Calculated properties

formula  space group  system  theory  result
Ni3 Rh1 Y4  Pmm2  point defect Pt_{Ni} (site 1 of 3), 1 in 12  HSE12  density of electronic states g(E) within roughly 0.4 eV on either side of the Fermi level 0.506 states/eV per atom
Co1 Fe2 Mn1 Ni2  P4/mmm  -  MEAM (force field)  elastic tensor component C44 77.00 GPa; ν (Hill average) 0.345; speed of sound (longitudinal, polycrystalline) 5.693 km s⁻¹; transverse acoustic velocity v_T in polycrystalline form 2.772 km s⁻¹; Debye temperature from elastic constants 410.5 K
Cu1 Ir1 Sc2  Fm-3m  point defect Sc_{Ir}^×, 32-atom cell  DFT (r2SCAN)  average outward movement of the atoms coordinating the defect site 0.138 Å; largest displacement of a host atom 0.166 Å
NbMoPt4  Pmmm  -  PET-OMat-S (machine-learned potential)  compression modulus 243 GPa